Computed values

When the tetragonal Bi₂O₂Se(101)/orthorhombic Zn₂SnO₄(001) [spinel (100)] heterointerface is calculated with r2SCAN+rVV10 with HSE06 band edges, the ΔEc (Bi₂O₂Se relative to Zn₂SnO₄) is -0.62 eV.
We ran DD-RSH-CAM on Zr_La in LaZnSbO in P4/nmm and found that its E(0/+) - E_VBM is 0.68 eV and its E_CBM - E(0/+) is 0.11 eV.
When Zr₂AuGa₃ in Fmmm is calculated with r2SCAN, the zz component of the Au electric-field-gradient tensor in its principal axis system is 8.33 ×10²¹ V/m², the Au quadrupolar asymmetry parameter ηQ is 0.00, the unsigned quadrupole coupling constant (QCC) of Au is 110 MHz and the highest pure quadrupole resonance frequency of gold is 55.1 MHz.
We ran r2SCAN + spin-orbit coupling on La₂MnIr₃Sb₄ in P-4m2 and found that its anisotropy constant K is -0.13 MJ/m³ and its magnetocrystalline energy is -0.18 meV per magnetic atom.
When SrLa₂Pt in R-3m is calculated with r2SCAN, the zz component of the Sr electric-field-gradient tensor in its principal axis system is -1.56 ×10²¹ V/m², the unsigned quadrupole coupling constant (QCC) of Sr is 11.5 MHz, the highest pure quadrupole resonance frequency of strontium is 1.92 MHz and the zz component of the La electric-field-gradient tensor in its principal axis system is 0.80 ×10²¹ V/m².
When the cubic CsPbCl₃(100)/tetragonal SnO(001) heterointerface is calculated with r2SCAN+rVV10 with HSE06 band edges (remark: this method missed its lab check), the ΔEv (CsPbCl₃ relative to SnO) is -0.16 eV and the ΔEc (CsPbCl₃ relative to SnO) is 0.94 eV.
When Oᵢ in BaGeTeO₆ in P312 is calculated with r2SCAN with HSE06 band edges, the E(+/2+) - E_VBM is 1.01 eV.
When SrCaZnSbAs in Cmc2₁ is calculated with r2SCAN + spin-orbit coupling (remark: The undoped crystal's own electrons and holes change the coefficient by 10 μV/K or more up to 10¹⁸ per cm³ at 900 K, and the second set's often at heavier doping and lower temperature too. Those values hang on the gap, and on giving electrons and holes the same relaxation time. r2SCAN usually makes a gap too narrow. HSE06 gives these bands a gap of 0.83 eV), the intrinsic S at room temperature is 60 μV K⁻¹.
We ran r2SCAN on Pd₅Au₂Zn in I4/mmm and found that its zz component of the Au electric-field-gradient tensor in its principal axis system is 8.89 ×10²¹ V/m², its Au quadrupolar asymmetry parameter ηQ is 0.43, its unsigned quadrupole coupling constant (QCC) of Au is 118 MHz and its highest pure quadrupole resonance frequency of gold is 60.6 MHz.
When double perovskite Sr2AlTaO6 in Fm-3m (at 600 K) is calculated with r2SCAN, the wavenumber below which vibrational modes carry 50% of the heat current is 159 cm^-1 and the wavenumber below which vibrational modes carry 90% of the heat current is 399 cm^-1.
We ran r2SCAN on ScPd₃Au₃ in R-3 and found that its zz component of the Au electric-field-gradient tensor in its principal axis system is 10.7 ×10²¹ V/m², its Au quadrupolar asymmetry parameter ηQ is 0.28, its unsigned quadrupole coupling constant (QCC) of Au is 142 MHz and its highest pure quadrupole resonance frequency of gold is 71.8 MHz.
When MoSeS on Bi2Se3 is calculated with r2SCAN+rVV10 with HSE06 band edges (remark: this method failed a lab check: barrier for holes), the ΔEv (Bi₂Se₃ relative to MoSeS) is 0.029 eV.
When Rb4NaCe3Se8 in R-3m is calculated with HSE06, the maximum absolute site-projected moment within Ce spheres is 1.00 μ_B.
We ran r2SCAN + spin-orbit coupling on Hf3VFe4 in P4/mmm and found that its orbital contribution to the V magnetic moment with spins oriented along the c axis is -0.019 μ_B.
When n-type conduction in Cu₂MoTe₄ in I-42m is calculated with HSE06 + spin-orbit coupling, the peak τ-scaled power factor σS²/τ at room temperature is 12 ×10¹⁰ W/(m K² s), the peak τ-scaled power factor σS²/τ at 600 K is 36 ×10¹⁰ W/(m K² s) and the peak τ-scaled power factor σS²/τ at 900 K is 51 ×10¹⁰ W/(m K² s).
When non-crystalline Zr–Nb–Ti (38 at.% Zr, 35 at.% Nb and 27 at.% Ti) is calculated with r2SCAN (remark: a learned potential made the glass; the density missed its lab check), the mean coordination by solid-angle shells is 12.537 and the mean bond length by solid-angle shells is 3.061 Å.
In the lab, LiH (Fm-3m) shows a longitudinal speed of sound of 10.05 km/s (polycrystal, 298 K, 7Li isotope, ultrasound), a transverse speed of sound of 6.7 km/s (polycrystal, 298 K, 7Li isotope, shock waves) and a Debye temperature of 1190 K (calorimetric, 7LiH, low-temperature value). We ran LAK on B1 LiH and found that its sound velocity, longitudinal is 10.7 km s⁻¹, its transverse sound velocity vt is 7.28 km s⁻¹ and its θD is 1167 K.
When MgFeSn2 in Cmcm is calculated with r2SCAN + spin-orbit coupling, the anisotropy constant K is 0.12 MJ/m³ and the magnetocrystalline energy is 0.058 meV per magnetic atom.
When ScZrFeRh in P4mm is calculated with r2SCAN, the mean spins by Hirshfeld partitioning (Fe) is 1.17 μB.
We ran r2SCAN with HSE06 band edges on V_O in ZnTaO₃F in P-1 (2i Wyckoff site with reduced coordinates (0.24, 0.31, 0.5)) (remark: further charges may be stable) and found that its E(2−/−) - E_VBM is 5.84 eV and its E_CBM - E(2−/−) is 0.13 eV.
When Pd₂AgAu in P4/mmm is calculated with r2SCAN, the zz component of the Au electric-field-gradient tensor in its principal axis system is -4.80 ×10²¹ V/m², the Au quadrupolar asymmetry parameter ηQ is 0.00, the unsigned quadrupole coupling constant (QCC) of Au is 63.5 MHz and the highest pure quadrupole resonance frequency of gold is 31.8 MHz.
When the ferroelectric orthorhombic HfO₂(100)/rhombohedral GeSb₂Te₄(0001) heterointerface is calculated with r2SCAN+rVV10 with HSE06 band edges (remark: this method missed its lab check), the ΔEc (HfO₂ relative to GeSb₂Te₄) is 2.62 eV.
When NiRhIrPd in P4mm is calculated with r2SCAN + spin-orbit coupling, the anisotropy constant K is 1.30 MJ/m³ and the magnetocrystalline energy is 0.44 meV per magnetic atom.
When the 193Ir Mössbauer effect in LaIrP in P2₁3 is calculated with r2SCAN, the Ir Mössbauer ΔEQ is 4.95 mm/s, the zz component of the Ir electric-field-gradient tensor in its principal axis system is 32.1 ×10²¹ V/m² and the Ir quadrupolar asymmetry parameter ηQ is 0.00.
When Ag₃AuZn₂ in C2/m is calculated with r2SCAN, the zz component of the Au electric-field-gradient tensor in its principal axis system is 7.38 ×10²¹ V/m², the Au quadrupolar asymmetry parameter ηQ is 0.40, the unsigned quadrupole coupling constant (QCC) of Au is 97.7 MHz and the highest pure quadrupole resonance frequency of gold is 50.1 MHz.
When the N_O-Ca_Zr complex in monoclinic ZrO₂ in P2₁/c is calculated with r2SCAN, the binding energy Eb (positive if bound) for Ca_Zr²⁻ + N_O⁴⁺ → (Ca_Zr-N_O)²⁺ is 2.28 eV and the binding energy Eb (positive if bound) for Ca_Zr²⁻ + N_O⁻ → (Ca_Zr-N_O)³⁻ is -0.64 eV.
We ran HSE06 on Co_Al in glassy aluminum-nitrogen (50 at.% Al and 50 at.% N) (average over sites) (remark: this method failed its lab check in oxides; a learned potential made the glass) and found that its effective U for charge state -1 is 2.44 eV.
When the cubic CuCl(110)/cubic Si(110) heterointerface, fit 2 is calculated with r2SCAN+rVV10 with dielectric-dependent hybrid r2SCAN band edges (remark: this method missed its lab check), the ΔEv (CuCl relative to Si) is -0.41 eV.
When Zr3OsCu in Cmcm is calculated with r2SCAN, the electron population outside the atomic regions per formula unit is 0.15.
When positive charge carriers (holes) in 2H-SrNiO₃ is calculated with HSE06 + spin-orbit coupling, the peak τ-scaled power factor σS²/τ at room temperature is 22 ×10¹⁰ W/(m K² s), the peak τ-scaled power factor σS²/τ at 600 K is 46 ×10¹⁰ W/(m K² s) and the peak τ-scaled power factor σS²/τ at 900 K is 56 ×10¹⁰ W/(m K² s).
When Lu₂(CN₂)₃ in R-3c (temp. 300 K) is calculated with r2SCAN, the percent of heat-carrying phonon scattering due to four-phonon processes is 9 and the off-diagonal contribution to lattice thermal conductivity in percent is 5.
When TiIrAu in C2/m is calculated with r2SCAN, the zz component of the Ir electric-field-gradient tensor in its principal axis system is -15.3 ×10²¹ V/m² and the Ir quadrupolar asymmetry parameter ηQ is 0.06.